First-principles data

We ran r2SCAN on K₅H₃F₂ in C2/m, monoclinic and found that its computed band gap is 4.36 eV.

When a (100) surface slab of Al₂Co₂Ti (thickness ~11 Å, Ru replacing the outermost Al atoms) is calculated with r2SCAN (remark: doubtful), the work function is 4.22 eV.

When the (110) surface plane of VS in Pnma, orthorhombic (film thickness 6.9 Å) is calculated with HSE06, the computed band gap is 0.00 eV.

When a neutral P vacancy (site 3 of 4) in InGa7P8 in Amm2 (32-atom cell, from the pure elements) is calculated with HSE06 (remark: doubtful: it includes the strain energy of another functional's geometry), the formation energy is 3.79 eV.

When Fe substituting for Si in Bi2Si3O9 in P63/m (1 in 6) is calculated with r2SCAN+rVV10, the net spin moment of the cell is 4 μB and the largest spin moment on one atom is 3.068 μB.

We ran PET-OMat-S (machine-learned potential) on Hg₃BeS₄ in I4̄2m, tetragonal and found that its lowest optical phonon at the zone centre (negative if imaginary) is 34.78 cm⁻¹.

When neutral interstitial oxygen in GaIr₂Ca₂Si in P4mm, tetragonal (24-atom supercell) is calculated with r2SCAN, the density of states within about 0.4 eV of the Fermi level is 0.370 states/eV per atom.

When gold replacing indium in InNb₃ in Pm3̄n, cubic (x_Au = 6.25%) is calculated with HSEsol (remark: doubtful: the cell isn't fully relaxed), the density of states within about 0.4 eV of the Fermi level is 0.950 states/eV per atom.

When a sheet of gamma-PdCl2 in P21/c (2 layers) is calculated with r2SCAN+rVV10, the hole mass (harmonic mean over directions) is 1.274 m_e.

When niobium replacing titanium in TiZrHf₂O₈ in P4̄2m, tetragonal (1 out of 4) is calculated with rev-vdW-DF2, the net spin moment of the cell is 1 μB and the largest spin moment on one atom is 0.745 μB.

We ran HSEsol on Ni₅SbGe₂S₈ in P1, triclinic (two solute atoms near each other) (remark: doubtful: it includes the strain energy of another functional's geometry) and found that its interaction energy of the pair (negative for attraction) is -1.718 eV.

When the (001) surface plane of Sc₂Te₃ in Fddd, orthorhombic (film thickness 12.2 Å) is calculated with LDA, the ionization potential is 5.20 eV.

When bromine replacing chlorine (site 1 of 2) in NbCs₂OCl₅ in I4mm, tetragonal (1 out of 20) is calculated with HSE06, the lattice constant a is 7.285 Å, the lattice constant c is 10.97 Å, the mean distance from the doped site to its nearest neighbour is 2.852 Å and the change in volume per atom is 1.144 %.

We ran r2SCAN+D3(BJ) on Sn₂HfS₂Te₂Se₂ in Cm, monoclinic (remark: doubtful: it includes the strain energy of another functional's geometry) and found that its energy of mixing from HfSn2S2Se4 and HfSn2S2Te4 in the Cm structure is -8.299 meV/atom.

We ran OFR2 on a neutral indium vacancy defect (site 1 of 3) in Al₂In₃N₃As₂ in Cm, monoclinic (30-atom supercell) and found that its density of states within about 0.4 eV of the Fermi level is 0.233 states/eV per atom.

We ran PET-OMat-S (machine-learned potential) on Zn substituting for Al (15-fold site) in Fe3Al2Si3 in P-1 (1 in 8) and found that its substitution energy is 0.73 eV.